Simulation summary

VMnGaC (space group No. 164) by WC -> near-Fermi-level density of states (DOS, window half-width ≈ 0.4 eV) 0.522 states/eV per atom, electron spin polarization in an energy window around E_F -17.11 %, maximum spin magnetic moment on a single atom 2.264 Bohr magnetons
FePd2Mn3Ni9 (space group No. 44) by r2SCAN -> near-Fermi-level density of states (DOS, window half-width ≈ 0.4 eV) 0.668 states/eV per atom, electron spin polarization in an energy window around E_F -52.25 %, maximum spin magnetic moment on a single atom 3.751 Bohr magnetons, mixing enthalpy with respect to Imm2 FeMnNi3 and Imm2 PdMnNi3 -5.91 meV/atom
Ru2Al3 (space group No. 139), Cd-on-Ru substitution (Cd_Ru), 1 out of 10 by r2SCAN+SOC -> near-Fermi-level density of states (DOS, window half-width ≈ 0.4 eV) 0.255 states/eV per atom
Ba2AlTe4 (space group P21/m), I substituting for Te (site 1 of 3), 1 in 16 by HSE12s (remark: doubtful: this method may have relaxed the cell to another structure than the given one) -> near-Fermi-level density of states (DOS, window half-width ≈ 0.4 eV) 0.087 states/eV per atom